DFT results

compound	symmetry	system	theory	total magnetic moment per atom [μB per atom]
TiZr2NbO8	#47	-	revPBE	0.05
SnCrTe3	-	2D sheet	DFT-LDA	0.60
Li2VCoP2	#115	-	revPBE	0.16
Sr2HfRuO6	#123	-	DFT (PBE)	0.20
Fe2PBr	P4mm	-	PBE+rVV10L	1.11
ilmenite (TiFeO3)	-	-	rSCAN	0.80
MgO	-	(110)-oriented film, ~10 Å thick, outermost Mg replaced by Ni	DFT (PBEsol)	0.29
Co2B(1 0 1) slab	#140	4.8-Å-thick slab	DFT (PBE)	0.74